Calculated properties

crystal & theory & minimum adatom–Ru distance in the ground-state adsorption geometry [angstrom] & height h at the preferred adsorption site, above the top atom of the clean surface [angstrom] & Bader charge at the most stable site [e] & absolute Hirshfeld spin moment of the adatom at its most stable site [Bohr magnetons] \\
\hline
a single Sb adatom on Ru(0001), with a full layer of H in fcc hollows & r2SCAN+rVV10 & 2.63 & 1.17 & 0.39 & 0.00 \\